Simulation summary

With r2SCAN, we obtain for K<sub>2</sub>Mo<sub>2</sub>O<sub>3</sub>(O<sub>2</sub>)<sub>4</sub>·4H<sub>2</sub>O (No. 2) an electron density-of-states effective mass of 17 m₀, an electron effective density of states (Nc) at 300 K of 1.8e+21 cm^-3, an energy distance from the lowest conduction band to the next of 0.00 eV, a hole density-of-states effective mass of 22 m₀, a N<sub>v</sub> at 300 K of 2.6e+21 cm^-3 and an energy spacing of the two uppermost valence bands of 0.01 eV.

Calculations on NiFe<sub>3</sub>Cr<sub>2</sub>(PO<sub>4</sub>)<sub>6</sub> (No. 1) with r²SCAN+U yield an electron density-of-states effective mass of 14 m₀, an electron effective density of states (Nc) at 300 K of 1.3e+21 cm^-3, a separation between the lowest conduction band and the next one of the same spin of 2.41 eV, a hole effective mass m<sub>h</sub>* of 32 m₀, a hole density-of-states effective mass of 14 m₀ and a N<sub>v</sub> at 300 K of 1.4e+21 cm^-3.

With r2SCAN, we obtain for MgSb2O4 (P42/mbc) an electron density-of-states effective mass of 1.9 m₀, an electron effective density of states (Nc) at 300 K of 6.5e+19 cm^-3, an energy distance from the lowest conduction band to the next of 0.14 eV, a hole effective mass m<sub>h</sub>* of 2.2 m₀, a hole density-of-states effective mass of 4.6 m₀ and a N<sub>v</sub> at 300 K of 2.4e+20 cm^-3.

Calculations on Ag<sub>3</sub>Sc<sub>3</sub>TiS<sub>8</sub> (No. 166) with r2SCAN yield an electron density-of-states effective mass of 4.7 m₀, an electron effective density of states (Nc) at 300 K of 2.6e+20 cm^-3, an energy distance from the lowest conduction band to the next of 0.00 eV, a hole effective mass m<sub>h</sub>* of 0.64 m₀, a hole density-of-states effective mass of 1.9 m₀ and a N<sub>v</sub> at 300 K of 6.4e+19 cm^-3.